TaMnGaC [P6$_{3}$mc, no. 186] by r2SCAN meta-GGA => absorption of a small sphere in water (400 to 700 nm) 12 μm²/μm³, absorption of a small sphere in water (700 to 1350 nm) 4.7 μm²/μm³
Nb$_{3}$W$_{2}$B$_{6}$ [Cmmm, no. 65] by r2SCAN meta-GGA => absorption of a small sphere in water (400 to 700 nm) 16 μm²/μm³, absorption of a small sphere in water (700 to 1350 nm) 4.1 μm²/μm³
HfPd$_{2}$Pt [I4/mmm, no. 139] by r2SCAN meta-GGA => absorption of a small sphere in water (400 to 700 nm) 9.0 μm²/μm³, absorption of a small sphere in water (700 to 1350 nm) 5.6 μm²/μm³
NbVCu$_{2}$Si$_{4}$ [P4mm, no. 99] by r2SCAN meta-GGA => absorption of a small sphere in water (400 to 700 nm) 9.3 μm²/μm³, absorption of a small sphere in water (700 to 1350 nm) 2.9 μm²/μm³
SrRh2Si2 [Fddd] by r2SCAN meta-GGA => absorption of a small sphere in water (400 to 700 nm) 21 μm²/μm³, absorption of a small sphere in water (700 to 1350 nm) 8.0 μm²/μm³
Nb$_{6}$SnTe [Pm-3, no. 200] by r2SCAN meta-GGA => absorption of a small sphere in water (400 to 700 nm) 9.7 μm²/μm³, absorption of a small sphere in water (700 to 1350 nm) 3.6 μm²/μm³
Y$_{3}$Rh$_{2}$PtSn$_{3}$ [P-62m, no. 189] by r2SCAN meta-GGA => absorption of a small sphere in water (400 to 700 nm) 13 μm²/μm³, absorption of a small sphere in water (700 to 1350 nm) 4.4 μm²/μm³
Mg$_{2}$ZnSi [Amm2, no. 38] by r2SCAN meta-GGA => absorption of a small sphere in water (400 to 700 nm) 10 μm²/μm³, absorption of a small sphere in water (700 to 1350 nm) 8.3 μm²/μm³
BaCaSn$_{3}$ [Cmce, no. 64] by r2SCAN meta-GGA => absorption of a small sphere in water (400 to 700 nm) 13 μm²/μm³, absorption of a small sphere in water (700 to 1350 nm) 3.6 μm²/μm³
SrNbNiAs2 [I-4m2] by r2SCAN meta-GGA => absorption of a small sphere in water (400 to 700 nm) 13 μm²/μm³, absorption of a small sphere in water (700 to 1350 nm) 4.8 μm²/μm³
fcc holmium by r2SCAN meta-GGA => absorption of a small sphere in water (400 to 700 nm) 19 μm²/μm³, absorption of a small sphere in water (700 to 1350 nm) 6.2 μm²/μm³
Rh2CrGe [Fm-3m] by r2SCAN meta-GGA => absorption of a small sphere in water (400 to 700 nm) 11 μm²/μm³, absorption of a small sphere in water (700 to 1350 nm) 6.0 μm²/μm³
NbFeCoIn [F-43m, no. 216] by r2SCAN meta-GGA => absorption of a small sphere in water (400 to 700 nm) 9.8 μm²/μm³, absorption of a small sphere in water (700 to 1350 nm) 4.2 μm²/μm³
Sc$_{2}$AuSe [R-3m, no. 166] by r2SCAN meta-GGA => absorption of a small sphere in water (400 to 700 nm) 25 μm²/μm³, absorption of a small sphere in water (700 to 1350 nm) 8.5 μm²/μm³
Sc$_{6}$Pd$_{2}$In [Immm, no. 71] by r2SCAN meta-GGA => absorption of a small sphere in water (400 to 700 nm) 22 μm²/μm³, absorption of a small sphere in water (700 to 1350 nm) 5.2 μm²/μm³
RhZnIn [Cmcm, no. 63] by r2SCAN meta-GGA => absorption of a small sphere in water (400 to 700 nm) 21 μm²/μm³, absorption of a small sphere in water (700 to 1350 nm) 6.4 μm²/μm³
SrAgSn [Imm2, no. 44] by r2SCAN meta-GGA => absorption of a small sphere in water (400 to 700 nm) 14 μm²/μm³, absorption of a small sphere in water (700 to 1350 nm) 2.8 μm²/μm³
Au8In2Sn [Immm] by r2SCAN meta-GGA => absorption of a small sphere in water (400 to 700 nm) 18 μm²/μm³, absorption of a small sphere in water (700 to 1350 nm) 2.5 μm²/μm³
Ca$_{3}$RhC$_{4}$ [C2/m, no. 12] by r2SCAN meta-GGA => absorption of a small sphere in water (400 to 700 nm) 15 μm²/μm³, absorption of a small sphere in water (700 to 1350 nm) 10 μm²/μm³
Zr$_{4}$CAs$_{2}$N [P-3m1, no. 164] by r2SCAN meta-GGA => absorption of a small sphere in water (400 to 700 nm) 15 μm²/μm³, absorption of a small sphere in water (700 to 1350 nm) 5.9 μm²/μm³
SmIrGe$_{2}$ [Immm, no. 71] by r2SCAN meta-GGA => absorption of a small sphere in water (400 to 700 nm) 12 μm²/μm³, absorption of a small sphere in water (700 to 1350 nm) 7.1 μm²/μm³
Cs$_{2}$LiTlBi$_{2}$ [Ibam, no. 72] by r2SCAN+rVV10 => absorption of a small sphere in water (400 to 700 nm) 14 μm²/μm³, absorption of a small sphere in water (700 to 1350 nm) 4.3 μm²/μm³
LaCu6Zn6 [Immm] by r2SCAN meta-GGA => absorption of a small sphere in water (400 to 700 nm) 21 μm²/μm³, absorption of a small sphere in water (700 to 1350 nm) 3.1 μm²/μm³
WMo2 [Cmcm] by r2SCAN meta-GGA => absorption of a small sphere in water (400 to 700 nm) 9.2 μm²/μm³, absorption of a small sphere in water (700 to 1350 nm) 4.9 μm²/μm³